Simulation summary

- AsHg$_2$I (#160), (11$\bar{2}$0)-oriented surface, 6.8 Å film: PBEsol surface formation energy 0.10 J/m²
- orthorhombic nickel germanide (#62), (0 1 0)-oriented surface, 5.2 Å film: PBEsol surface formation energy 1.67 J/m²
- CoGa$_2$ (#123), (0 0 1)-oriented surface, 17.1 Å film: PBE surface formation energy 1.10 J/m²
- GeNi$_2$Si (#11), (0 1 0)-oriented surface, 3.4 Å film: PBE surface formation energy 1.31 J/m²
- yttrium niobate (YNbO$_4$) (#13), (0 0 1)-oriented surface, 10.5 Å film: rVV10 (remark: doubtful: it includes the strain energy of another functional's geometry) surface formation energy 1.08 J/m²
- MoNiPt (#44), (1 0 0)-oriented surface, 6.7 Å film: r2SCAN (remark: doubtful: it includes the strain energy of another functional's geometry) surface formation energy 2.71 J/m²
- MgO$_4$Zn$_3$ (#156), (11$\bar{2}$0)-oriented surface, 6.5 Å film: vdW-DF (remark: doubtful: it includes the strain energy of another functional's geometry) surface formation energy 1.34 J/m²
- AsCu$_2$ (#129), (1 0 0)-oriented surface, 3.7 Å film: PBEsol surface formation energy 0.89 J/m²
- AlLuMgY (#216), (1 1 0)-oriented surface, 5.1 Å film: PET-OMat-S (machine-learned potential) surface formation energy 1.04 J/m²
- Al$_2$CuNi (#123), (1 1 0)-oriented surface, 8.3 Å film: PBEsol (remark: doubtful: it includes the strain energy of another functional's geometry) surface formation energy 1.54 J/m²
- B11 CuTi, (0 0 1)-oriented surface, 5.8 Å film: PBE (remark: doubtful: it includes the strain energy of another functional's geometry) surface formation energy 2.65 J/m²
- S$_2$Se$_2$TeZn$_5$ (#44), (1 0 0)-oriented surface, 6.0 Å film: optB88-vdW (remark: doubtful: it includes the strain energy of another functional's geometry) surface formation energy 0.51 J/m²
- BrCs$_3$I$_2$ (#65), (1 0 0)-oriented surface, 15.7 Å film: MACE-MPA-0 (machine-learned potential) surface formation energy 0.14 J/m²
- AlIn$_2$P$_3$ (#44), (0 1 0)-oriented surface, 12.2 Å film: RPBE (remark: doubtful: it includes the strain energy of another functional's geometry) surface formation energy 0.51 J/m²
- lithium metasilicate (Li$_2$SiO$_3$) (#36), (1 1 0)-oriented surface, 13.7 Å film: rigid-ion Morse (force field) surface formation energy 1.83 J/m²
- MnP-type NiSi (Pnma), (100) surface, 5.2 Å film: PBE surface formation energy 2.08 J/m²